DFT results

1. (12-2) P4S10 surface (P-1): r2SCAN+D4 surface energy σ 0.11 J/m2
2. SrCaYRuO6 (Pc), (001) surface: r²SCAN surface energy σ 1.19 J/m2
3. (001) In2Co surface (Fddd), treated as non-magnetic: GGA-PBEsol surface energy σ 1.04 J/m2
4. (10-1) PdSe2I6 surface (P-1): r2SCAN+rVV10 surface energy σ 0.16 J/m2
5. (13-1) Al2Ta3Si4 surface (C2): r²SCAN surface energy σ 2.08 J/m2
6. (10-14) Sr2NI surface (R-3m): r²SCAN surface energy σ 0.33 J/m2
7. Ba5Bi2O2 (P4/mmm), (101) surface: r2SCAN+rVV10 surface energy σ 0.60 J/m2
8. (061) Al2Co3B2 surface (Cmmm): r²SCAN surface energy σ 1.78 J/m2
9. (100) BaTe2 surface (I4/mcm): r²SCAN surface energy σ 0.42 J/m2
10. (10-1) Bi3LaS6 surface (P2_1/m): r2SCAN+rVV10 surface energy σ 0.45 J/m2
11. (210) Sn3BaS4 surface (P2_1/m): r2SCAN+rVV10 surface energy σ 0.39 J/m2
12. (201) Tl4SI2 surface (Pbam): r2SCAN+rVV10 surface energy σ 0.22 J/m2
13. (201) GaIr2SrSi surface (P4/nmm): r²SCAN surface energy σ 1.40 J/m2
14. Hg2ZnTeSe2 (Cmc21), (010) surface: r2SCAN+rVV10 surface energy σ 0.29 J/m2
15. (321) Ru7Sc4Ge6 surface (Im-3m): r²SCAN surface energy σ 1.86 J/m2
16. (012) Fe6GeB2 surface (C2/m): r²SCAN surface energy σ 2.13 J/m2